DFT results

When VWRhPt (Pmmm) (+1.5% shear, axes [100] and [001]) is calculated with PBEsol (remark: without LO-TO splitting), the highest zone-center phonon is 246 cm⁻¹.
When Cu3Ni3Sn2 (Fmmm) is calculated with MS2, the density of states within about 0.4 eV of the Fermi level is 0.500 states/eV per atom.